Compound; Space group; Case; Method; Remark; Result
Ta2Ba3NaO9; P-3m1; neutral Ba vacancy defect (Vac_Ba) (site 1 of 2), 30-atom cell, from the pure elements; PBEsol; doubtful: a reported test of magnetic order or of stability may not show what is said of it; ΔEf 8.30 eV
Al5PdCo4(110) surface; P4/mmm; 7.9 Å film; PBEsol; -; surface energy σ 2.29 J m-2